Calculated properties

Within LAK on r²SCAN geometries, a Ga atom (bonded to 5 O at 1.89 to 2.01 Å) in amorphous oxide of Ga and Zn in the atomic ratio 5:1 (non-defective cell, melt-quench realization 6) (remark: such values missed their lab check; a learned potential made the glass) is found to have a ⁷¹Ga quadrupole coupling C_Q (eQV_zz/h) of 12.9 MHz.

Within PBEsol ΔSCF on r²SCAN+rVV10 geometries, an O atom (in ClMoO2; bonded to Mo) of the adsorbed product of the step MoO2Cl2 → MoO2Cl* + Cl* on bare (111)-oriented silver surface (θ = 0.87 nm⁻²) (remark: not checked against measurements; the product may have lower forms) is found to have an O 1s BE shift (after adding the work function of the surface without adsorbates, reference: O attached to Mo in MoO2Cl2 vapor) of -3.74 eV.

Within r²SCAN+rVV10, the reaction N-H* + Al(iBu)3 → N-Al(iBu)2* + isobutane (first ligand exchange) on β-Si3N4(0001) surface with 6.0 NH2/nm² and 6.0 NH/nm² (1.50 nm² supercell) is found to have a calculated electronic gap of the thin slab model with its surface states prior to the reaction step of 3.70 eV, a calculated electronic gap of the thin slab model with its surface states in the TS structure of 3.84 eV and a calculated final-state band gap Eg of the thin slab (with surface states, without any gas-phase product) of 3.55 eV.

Fe on Y's site in cubic Y2O3 (Ia-3) (charge 0, spin 5/2, on the Y site with 6 O at a mean 2.28 Å, about S6 symmetry, nucleus: Y with 6 O at 2.25 to 2.32 Å, 3.44 Å from the atom with the most spin, mean of 6 alike) was studied in r²SCAN on HSE06 geometries, where its spin density integrated over the atom's Voronoi cell equals 0.002 electrons.

Within DFT (r2SCAN), vacancy-mediated migration of La in hexagonal tantalum mononitride (P-6m2, #187) (Ta-site substitutional–vacancy pair, vacancy also on the Ta site) (remark: not checked against measurements; may not be converged with the cell's size; a structure wasn't relaxed in its final electronic state) is found to have a solute–vacancy binding energy (positive = attractive) of 1.93 eV.

Within TASK, near-interface N_O in an a-Al2O3/a-InGaZnO4 stack (0.4 Å from interface 2 in a-Al2O3, coordinated by 2 Al and 2 In) (remark: one site in one model; a metastable level in HSE06; includes a wider rearrangement of the stack; the same calculation in HSE06 missed its lab check) is found to have a thermodynamic transition level ε(+1/0) relative to the valence band maximum of amorphous InGaZnO4 of 1.24 eV.

A Zr atom (bonded to 4 O, and to O of the surface) of intact adsorbed Zr(OEt)4 on low-cristobalite SiO2 (101) facet terminated by single silanols at 4.9/nm² (θ = 0.61 nm⁻²) was studied in r²SCAN ΔSCF on r²SCAN+rVV10 geometries (remark: not checked against measurements; less sure for a transition metal in a compound), where its core-level Zr 3d5/2 binding-energy shift (relative to Zr bonded to 4 O in gaseous Zr(OEt)4) equals 0.26 eV, its initial-state part of the Zr 3d5/2 shift (relative to Zr bonded to 4 O in gaseous Zr(OEt)4) equals 0.87 eV and its final-state (screening) part of the Zr 3d5/2 shift (relative to Zr bonded to 4 O in gaseous Zr(OEt)4) equals -0.61 eV.

Within ωB97M-V/SMD//B3LYP-D4 with 12 explicit outer waters, the aqueous equilibrium [Ge(OH)4] + C6H5NO2 ⇌ [Ge(C6H4NO2)(OH)3(H2O)] (ligand, in any protonation state: picolinate) (remark: not checked against measurements, and ωB97M-V/SMD's mean absolute error on binding constants is 2.5 log units) is found to have a base-10 logarithm of the equilibrium constant at 25 °C of 4.0 and a standard-state reaction Gibbs free energy (25 °C) of -22.6 kJ mol⁻¹.

An O atom (neighbours Ga at 1.84 Å (which has 4 O), Ga at 1.86 Å (4 O), Ga at 1.98 Å (3 O); 2.16 Å from the defect) at an O vacancy (charge 0; the missing O was bonded to 3 Ga; nearest metals Ga at 1.4 Å, Ga at 1.6 Å, Ga at 2.3 Å, Ga at 3.1 Å and Ga at 3.6 Å) in Ga2O3 with an amorphous structure (1 eV line broadening, absolute energy scale set by the measured peak of ZnO) was studied in LAK with a full core hole on r²SCAN geometries (remark: such values missed their lab check; a learned potential made the glass), where its O K-edge absorption threshold (taken at a cross-section of 0.25 Mb) equals 532.56 eV, its spectral centroid Ec of the oxygen K-edge absorption in the range 528 to 548 eV equals 538.76 eV, its E_peak (O K-edge XAS, peak 1 of 2) equals 534.5 eV and its photon energy of O K-edge absorption peak 2 of 2 equals 538.2 eV.

Hf(NMe2)4 adsorbed on hydroxylated tetragonal SrTiO3(001), SrO-ended, with 3.3 OH that bridge two Sr and 3.3 lattice OH per nm² (coverage 0.83 per nm², intact) was studied in r²SCAN+rVV10 (remark: not checked against measurements; the real surface's reconstruction is left out; the surface is metastable, as it has a lower form; a bond of the surface opens), where its adsorption energy E_ads (negative = exothermic) equals -2.10 eV.

Within hybrid DFT (HSE06), an unsaturated bond on Si coordinated by two Si atoms and one O atom close to where the HfO2/SiO2 film meets the Si(001) surface (model 2) (0.5 Å into the Si from interface 1, the upper (001) face of Si against SiO2, total charge -1, reaction: Si-H + H in a bond of the channel → bare Si + H2) (remark: one path at one site in one model; the bonds that change differ from those named; an end point may not be fully relaxed; the reactants have a lower arrangement; this method missed its lab check) is found to have a forward barrier height of 1.21 eV.

CH3CHOH on acac-precovered Ru(0001) (2.5 acac/nm²) (1.59 nm² cell, acac: acetylacetonate) was studied in optB88-vdW//rev-vdW-DF2 (remark: the same calculation in rev-vdW-DF2 missed its lab check on clean surfaces), where its ΔEf (vs. CH4(g), H2O(g), H2(g)) equals 1.24 eV.